{"compound": "orthorhombic La2NiGaSi2", "space_group": "Imm2", "method": "r2SCAN", "reflectivity (450 nm) [%]": 45, "reflectivity (550 nm) [%]": 47, "reflectivity (633 nm) [%]": 45, "reflectivity (650 nm) [%]": 46}
{"compound": "orthorhombic SrRhSi2", "space_group": "Cmcm", "method": "r2SCAN", "DOS at the Fermi level [per eV per atom]": 0.32}
{"compound": "trigonal RbPbInCl6", "space_group": "P-31c", "method": "r²SCAN+rVV10", "linear pressure coefficient of Eg [meV/GPa]": 83.6, "calculated derivative of the band gap with respect to ln V [eV]": -1.00, "bulk modulus (K) [GPa]": 12.0}
{"compound": "YMn3Al9", "space_group": "C2/m", "method": "r2SCAN", "slope of ln(magnetic moment) vs. ln(volume)": 1.67, "bulk modulus (K) [GPa]": 91.6}
{"compound": "Cs2KInBi2", "space_group": "Ibam", "method": "r²SCAN+rVV10", "ΔHf [eV per atom]": -0.6}
{"compound": "hexagonal CaPd4In6", "space_group": "P-6m2", "method": "r2SCAN", "4d-projected electron count per Pd site in the occupied bands": 9.4, "palladium 4d band centre (filled states only, Fermi level at zero) [eV]": -3.22, "5s-projected electron count per In site in the occupied bands": 1.1, "indium 5s band centre (filled states only, Fermi level at zero) [eV]": -5.64, "5p-projected electron count per In site in the occupied bands": 2.1, "indium 5p band centre (filled states only, Fermi level at zero) [eV]": -3.28}
{"compound": "monoclinic Rb3Sr2NpSe6", "space_group": "C2/m", "method": "r²SCAN+rVV10", "mean Bader effective charge QB of Rb [e]": 0.79, "mean Bader effective charge QB of Sr [e]": 1.50, "mean Bader effective charge QB of Np [e]": 1.93, "mean Bader effective charge QB of Se [e]": -1.22}
{"compound": "monoclinic C2H4AgN3S2", "space_group": "P21/c", "method": "HSE06", "calculated band gap [eV]": 3.7}
{"compound": "tetragonal Gd3Rh2Ag", "space_group": "P4/mmm", "method": "r2SCAN", "magnetic moment per atom [μB per atom]": 3.6}
{"compound": "hexagonal Hf3Rh2Ga3", "space_group": "P-62m", "method": "r2SCAN", "4p-projected electron count per Ga site in the occupied bands": 2.3, "gallium 4p band centre (filled states only, Fermi level at zero) [eV]": -3.00}
{"compound": "Ni4Ga3Al", "space_group": "P4/mmm", "method": "r2SCAN", "mean Bader effective charge QB of Ni [e]": -0.72, "mean Bader effective charge QB of Ga [e]": 0.32, "mean Bader effective charge QB of Al [e]": 1.90}
{"compound": "Ag4InF8", "space_group": "R-3m", "method": "r2SCAN", "V/N [Å³ per atom]": 17}
{"compound": "cubic Ba2ScHfS6", "space_group": "Fm-3m", "method": "r²SCAN+rVV10", "calculated band gap [eV]": 0.0}
{"compound": "rhombohedral NdCoH6", "space_group": "R-3m", "method": "r2SCAN", "V/N [Å³ per atom]": 8}
{"compound": "triclinic C28H8F10S4", "space_group": "P-1", "method": "r²SCAN+rVV10", "elastic stiffness constant C44 [GPa]": 7.1, "elastic stiffness constant C55 [GPa]": 13.3, "elastic stiffness constant C66 [GPa]": 7.8, "elastic stiffness constant C14 [GPa]": 2.1, "elastic stiffness constant C15 [GPa]": 2.8, "elastic stiffness constant C16 [GPa]": -3.5}
{"compound": "W2MoSe6", "space_group": "P3m1", "method": "HSE06", "calculated band gap [eV]": 1.5}
{"compound": "LaIrSn", "space_group": "Pnma", "method": "r2SCAN", "unscreened plasma frequency [eV]": 2.86, "root-mean-square Fermi velocity [×10⁵ m/s]": 3.58, "ρλ [×10⁻¹⁶ Ω m²]": 25.6, "smallest intraband plasma frequency [eV]": 2.58, "maximum plasma frequency [eV]": 3.14, "figure of merit ρλ along the optimal transport axis [×10⁻¹⁶ Ω m²]": 23.1}
{"compound": "tetragonal AgCu2TaS4", "space_group": "I-42m", "method": "r2SCAN", "mean Bader effective charge QB of Ag [e]": 0.47, "mean Bader effective charge QB of Cu [e]": 0.59, "mean Bader effective charge QB of Ta [e]": 2.03, "mean Bader effective charge QB of S [e]": -0.92}
{"compound": "Ba2Cu2P2Te2O13", "space_group": "C2/c", "method": "r²SCAN+U", "abs(m_spin) on Cu (SOC) [μ_B]": 0.72}
{"compound": "monoclinic Nb2Rh4Zn3", "space_group": "C2/m", "method": "r2SCAN", "mean Bader effective charge QB of Nb [e]": 1.36, "mean Bader effective charge QB of Rh [e]": -0.79, "mean Bader effective charge QB of Zn [e]": 0.15}
{"compound": "monoclinic La3Ir2Ga3", "space_group": "C2/m", "method": "r2SCAN", "minimum iridium–gallium bond distance d_min [Å]": 2.49, "minimum lanthanum–iridium bond distance d_min [Å]": 2.74, "minimum lanthanum–gallium bond distance d_min [Å]": 3.22, "distance between nearest gallium atoms [Å]": 3.41}
{"compound": "rhombohedral Pd3ZnSb8", "space_group": "R-3", "method": "r2SCAN", "V/N [Å³ per atom]": 24}
{"compound": "hexagonal BaGa12O19", "space_group": "P63mc", "method": "r²SCAN shifted to the HSE06 gap", "photon energy hν at the 1 per micron onset of direct absorption [eV]": 4.41, "calculated absorption edge offset above Eg [eV]": 0.32, "photon energy hν at the 10 per micron onset of direct absorption [eV]": 5.56, "direct optical absorption coefficient α at λ = 589 nm [per μm]": 0.00, "maximum theoretical PV efficiency for a 0.5-micrometer-thick absorber (direct absorption only) [%]": 0.0}
{"compound": "cubic TlAg3TiSe4", "space_group": "P-43m", "method": "r²SCAN+rVV10", "mean atoms-in-molecules (AIM) basin volume for Tl [Å3]": 35.5, "mean atoms-in-molecules (AIM) basin volume for Ag [Å3]": 24.7, "mean atoms-in-molecules (AIM) basin volume for Ti [Å3]": 10.8, "mean atoms-in-molecules (AIM) basin volume for Se [Å3]": 33.1}